First-principles data

We ran DFT (PBE) on a (1 0 0)-oriented surface of stishovite (SiO2) in P42/mnm (thickness t = 12.7 Å) and found that its ionization potential (IP) is 8.5 eV. When SiO2 (amorphous) is measured, the ionisation energy is 9.4 eV.
We ran DFT (PBE) on a two-dimensional crystal of BiSbSeTe2 and found that its ionization potential (IP) is 5.2 eV.
We ran rSCAN on the (010) surface of orthorhombic BaCl2 in Pnma (7.0 Å film) and found that its ionization potential (IP) is 7.4 eV.
We ran DFT (LDA) on the (010) surface of Li3Zn2SbO6 in C2/m (4.5 Å film) and found that its ionization potential (IP) is 5.8 eV.